Calculated properties

formula, space group, functional, result
Fe6Sn23, Fm-3m, DFT-r2SCAN, N(EF) including spin-orbit coupling 0.55 per eV per atom
monoclinic Sc6SnTe5, C2/m, r2SCAN+rVV10, density of states at the Fermi level 0.58 per eV per atom